Calculated properties

When a randomly mixed alloy of Zn0.636Cd0.364S in F-43m is calculated with DFT-HSE06, the calculated band gap with spin-orbit coupling is 2.74 eV and the calculated gap bowing is 0.66 eV. When the (0001) surface of SrCuAs in P6_3/mmc (top layer a half-occupied layer of Sr, then CuAs, from the bulk band edges) is calculated with DFT-r2SCAN (remark: The ionisation energy lies outside the usual range, so it may be wrong), the ionization energy is 1.70 eV. When a randomly mixed alloy of In1.75Ga5.25Te10 in R32 is calculated with r2SCAN+rVV10, the volume is 32.7 Å³/atom. When the (110) surface of Sc2WO6 in P42/mnm (ending in O over 2 O, from the bulk band edges) is calculated with DFT-HSE06, the ionization energy is 8.31 eV. We ran r2SCAN with HSE06 band edges on O vacancy in monazite-type BiPO4 in P21/c (site 4e at 0.41 0.2 0.12) (remark: further charges may be stable) and found that its emission width at 300 K (hole capture at charge 0) is 0.78 eV. We ran r2SCAN with HSE06 band edges on Be substituting for B in SrB2S4 in P2_1/c (on the 4e position, fractional coordinates 0.47, 0.58, 0.57) (remark: further charges may be stable) and found that its zero phonon line (electron capture at charge 0) is 3.14 eV, its relaxation energy (electron capture at charge 0) is 0.51 eV, its mean phonon energy (electron capture at charge 0) is 46 meV, its lower bound on the Huang Rhys factor (electron capture at charge 0) is 11.1, its classical barrier to nonradiative capture (electron capture at charge 0) is 3.39 eV and its emission peak if radiative (electron capture at charge 0) is 2.63 eV. We ran r2SCAN+rVV10 on TiSeS in P6_3mc and found that its exfoliation energy is 19.0 meV/Å², its exfoliation energy is 66 meV/atom, its exfoliation energy from a better stacking is 20.0 meV/Å², its layer states at Fermi level is 0.13 per eV per atom and its layer band overlap is 0.06 eV. When the Zr vacancy in Fr2ZrW3O12 in C2 is calculated with r2SCAN with HSE06 band edges, the transition level above valence band (+3/+1) is 1.87 eV, the transition level below conduction band (+3/+1) is 2.52 eV, the transition level above valence band (+1/0) is 1.96 eV, the transition level below conduction band (+1/0) is 2.42 eV, the transition level above valence band (0/-1) is 1.99 eV and the transition level below conduction band (0/-1) is 2.40 eV. We ran DFT-r2SCAN on a small electron polaron in MgGa2O4 in P4_122 (remark: no self-trapped carrier was found) and found that its trapping energy is 0.00 eV. We ran DFT-HSE06 on Ti migration by the vacancy mechanism in CdTe in F-43m (zinc-blende, on Cd's site, paired with a vacancy of Cd, charge 0) and found that its migration barrier (in all three dimensions) is 1.36 eV and its top of the highest hop in which the guest moves is 1.36 eV. When the (10-11) surface of Cu3VTeS3 in R3m (top layer a half-occupied layer of Cu, then 2 S, from the bulk band edges) is calculated with DFT-r2SCAN, the electron affinity is 3.54 eV. We ran DFT-HSE06 on a randomly mixed alloy of Hf0.733Ti0.267S3 in P2_1/m and found that its calculated band gap is 1.69 eV.